1. monoclinic zirconium(IV) oxide [P21/c], hafnium–gallium complex (Hf_Zr–Ga_Zr), charge 0, spin 1/2, about C1 symmetry, nucleus: Zr with 7 O at 2.03 to 2.28 Å, 2.28 Å from the atom with the most spin: PBEsol on HSE06 geometries (remark: a lower, rearranged state exists; the sign means little, as η is near 1) ⁹¹Zr quadrupole coupling constant CQ -21.1 MHz
2. zircon (ZrSiO4), vacancy–fluorine complex (V_Si–F_O), charge 0, spin 1/2, about Cs symmetry, nucleus: Zr with 8 O at 2.14 to 2.20 Å, 2.16 Å from the atom with the most spin: PBEsol on HSE06 geometries ⁹¹Zr quadrupole coupling constant CQ 1.90 MHz, Voronoi spin population of the atom -0.017 electrons